formula & space group & system & functional & remark & result \\
\hline
reaction Rh(CH$_{2}$CHCH$_{2}$)(CO)$_{2}$* → Rh(CO)$_{2}$* + CH$_{2}$CHCH$_{2}$* on Al/Rh-terminated RhAl(110) precovered with 7.9 H per nm² & - & 1.01 nm² cell & RPBE//rev-vdW-DF2 & the surface itself rearranges; the layer rearranges into a higher form than its reference, and a lower one may exist & activation energy from the adsorbed reactant 1.78 eV; apparent activation barrier, referenced to the gas-phase reactant 1.15 eV; transition-state destabilization relative to the clean surface, both energies referenced to the gas (positive = less stable) 1.84 eV \\
aqueous cleavage of the Ge-O bond of Ge(GeH3)3-OH (a cluster model of germanium) by HF2⁻ & - & 3 further explicit waters, etchant at 1 mol/L, associative path & r2SCAN-D4/SMD//B3LYP-D4 & this method missed its lab check; no saddle was found, so a constrained structure stands in for it; in ωB97M-V/SMD it lies below a neighboring minimum, so is no barrier from that side & G(TS1) − G(separated reactants) for Ge–F formation at 25 °C 39.1 kJ mol⁻¹ \\
polar orthorhombic (Pca21) HfO2 with Sr on 6.25% of the cation sites and Ta on 12.5% of the cation sites & - & stress-free, one quasi-random Hf26Ta4Sr2O64 cell, single domain, axis 1 the long one and 3 along the polarization as counted from fluorite & LDA & not checked against measurements & C11 380 GPa; C22 392 GPa; C33 398 GPa; C23 140 GPa; C13 131 GPa; C12 156 GPa \\
wurtzite AlN & P63mc & Cr on Al's site, charge -1, spin 2, about C3v symmetry, nucleus: N with 3 Al at 1.86 Å and 1 Cr at 2.03 Å, 2.03 Å from the atom with the most spin & r2SCAN on HSE06 geometries & in a test radical the isotropic part was over 25% off the all-electron value & ¹⁴N isotropic hyperfine coupling constant -1.45 MHz; nitrogen-14 anisotropic hyperfine parameter (A∥ − a)/2 -0.54 MHz \\
ZrSiO4 & I41/amd & F on O's site next to La on Zr's site, charge +1, spin 1/2, about C1 symmetry, nucleus: Si with 4 O at 1.60 to 1.65 Å, 1.65 Å from the atom with the most spin & PBEsol on HSE06 geometries & the defect's images may have set the spin's place; the isotropic part lacks core polarization & isotropic hyperfine interaction with the ²⁹Si nucleus 18.7 MHz; anisotropic ²⁹Si hyperfine constant b (A∥ = a + 2b) -0.71 MHz \\
adsorbate-free Ta(110) surface & - & ordered monolayer of the phosphonic acid C6H2F5O3P (R-PO(OH)2 → RPO3H* + ½ H2, R = pentafluorophenyl), 3.26 molecules per nm², 2 per cell & rev-vdW-DF2 & - & average number of molecule–surface bonds 4 per molecule; average O–Ta bond length (molecule–surface) 2.27 Å \\
the reaction HI* → H* + I* on Si-terminated Mo5Si3(110) & - & - & RPBE//rev-vdW-DF2 & the reactant is unbound in this method, so this means little & activation energy from the adsorbed reactant 0.11 eV \\
zinc-blende boron monoarsenide & - & strontium at the boron position & r2SCAN with HSE06 band edges & this method missed its lab check & most positive thermodynamically stable charge state 1 e; lowest stable charge state -1 e \\